Within r2SCAN+U+rVV10, Tl₂VCl₆ (space group I4/mmm) is found to have an average Bader volume of Tl of 28.6 Å3, an average Bader volume of V of 8.2 Å3 and an average Bader volume of Cl of 26.6 Å3.
La₅Sn₂Sb₂ (space group Cmce) was studied in r2SCAN+rVV10, where its magnetic moment equals 0.10 Bohr magnetons per atom.
Within r²SCAN, Pt₄CuZn (space group P4/mmm) is found to have an average Bader volume of Pt of 16.5 Å3, an average Bader volume of Cu of 10.0 Å3 and an average Bader volume of Zn of 9.9 Å3.
Within r²SCAN, Mn₂FeGa₃ (space group Cmce) is found to have an elastic stiffness C44 of 97.5 GPa, an elastic stiffness C55 of 80.5 GPa and an elastic stiffness C66 of 83.0 GPa.
Zr2FeNi3 (space group R-3m) was studied in r²SCAN, where its site-projected magnetic moment of Zr equals -0.35 μ_B, its site-projected magnetic moment of Fe equals 2.76 μ_B and its site-projected magnetic moment of Ni equals 0.37 μ_B.
Within r2SCAN+rVV10, Cd2MnTe3 (space group P3m1) is found to have a magnetic moment of 0.00 Bohr magnetons per atom.
HgSnGeO5 (space group C2/c) was studied in HSE, where its theoretical minimum direct energy gap equals 2.94 eV, its theoretical Eg (with SOC) equals 2.68 eV and its theoretical smallest same-k valence-to-conduction gap with SOC equals 2.89 eV.
C7H5CuN6S (space group P21/c) was studied in r2SCAN+rVV10, where its avg. Bader charge (Cu) equals 0.78 e, its avg. Bader charge (C) equals 0.36 e, its avg. Bader charge (N) equals -0.76 e, its avg. Bader charge (H) equals 0.22 e and its avg. Bader charge (S) equals 0.14 e.
Au2ZnIn2 (space group Pmmn) was studied in r²SCAN, where its small-sphere absorption in water over the 400–700 nm range equals 12 μm²/μm³ and its small-sphere absorption in water over the 700–1350 nm range equals 3.2 μm²/μm³.
La₂Pd₃AgSi₄ (space group P4̄m2) was studied in r²SCAN, where its small-sphere absorption in water over the 400–700 nm range equals 22 μm²/μm³ and its small-sphere absorption in water over the 700–1350 nm range equals 7.3 μm²/μm³.
Sr₃Pd₃Sn (space group Cmcm) was studied in r²SCAN, where its ħω_p equals 2.75 eV, its rms electron group velocity at EF equals 3.91 ×10⁵ m/s, its ρ0λ product equals 28.0 ×10⁻¹⁶ Ω m², its smallest intraband plasma frequency equals 1.56 eV, its largest principal plasma frequency equals 3.55 eV and its electrical resistivity times electron mean free path (ρ·λ) for transport along the best axis equals 18.9 ×10⁻¹⁶ Ω m².
BiMnO₄ (space group P2/c) was studied in r2SCAN+U, where its magnetic moment equals 0.00 Bohr magnetons per atom.
Ba₂LaCu₂VO₈ (space group P4/mmm) was studied in HSE, where its theoretical energy gap equals 0.46 eV.
NaBa₄Ga₂B₈O₁₈Br₃ (space group P4₂nm) was studied in r²SCAN, where its me* equals 0.54 m₀.
PdPt₂Sb₂ (space group R3̄m) was studied in r²SCAN, where its formation enthalpy equals -0.42 eV per atom.
Within r²SCAN, Cr₄GaC₂As (space group P6̄m2) is found to have an average Bader volume of Cr of 9.4 Å3, an average Bader volume of Ga of 18.6 Å3, an average Bader volume of C of 10.6 Å3 and an average Bader volume of As of 18.2 Å3.
Within r2SCAN+rVV10, KAlSiS₄ (space group I4̄) is found to have an avg. Bader charge (K) of 0.82 e, an avg. Bader charge (Al) of 2.34 e, an avg. Bader charge (Si) of 2.65 e and an avg. Bader charge (S) of -1.45 e.
Within r²SCAN, TiRuRhZn (space group P4mm) is found to have a principal EFG component Vzz at the Ti site of 1.03 ×10²¹ V/m², a Ti quadrupolar asymmetry parameter ηQ of 0.00, a magnitude of CQ(Ti) of 6.13 MHz, a Ti NQR frequency ν_NQR (highest line) of 1.31 MHz, a principal EFG component Vzz at the Rh site of -4.88 ×10²¹ V/m² and a Rh quadrupolar asymmetry parameter ηQ of 0.00.
Rb₃PaSe₄ (space group Cmmm) was studied in r2SCAN+rVV10, where its theoretical minimum direct energy gap equals 1.46 eV and its theoretical Eg (with SOC) equals 1.08 eV.
Within r²SCAN, PdAu₂Zn (space group P4/mmm) is found to have an average Bader volume of Pd of 15.8 Å3, an average Bader volume of Au of 18.0 Å3 and an average Bader volume of Zn of 11.3 Å3.
Rb₂NaYbF₆ (space group R3̄) was studied in r²SCAN, where its occupation n_2p per F atom equals 5.7 and its fluorine 2p band centre (filled states only, valence band top at zero) equals -2.96 eV.
Within r²SCAN, NaCa3RuO6 (space group R-3c) is found to have an AFM–PM transition temperature TN of 79 K, a T_ord (mean field) of 104 K, a θCW of -114 K, a magnon bandwidth of 19 meV and a fastest spin-wave speed of 9.6 km/s.
Within r²SCAN, Li₂AgSb (space group F4̄3m) is found to have a hydrostatic pressure coefficient of the energy gap of 75.8 meV/GPa, a theoretical volume deformation potential of the band gap aV of -3.82 eV, a theoretical direct-gap volume deformation potential aV of -3.82 eV and a modulus of hydrostatic compression of 50.4 GPa.
Fe₂Ni₉Rh (space group P4/mmm) was studied in r²SCAN, where its magnetic moment equals 1.18 Bohr magnetons per atom.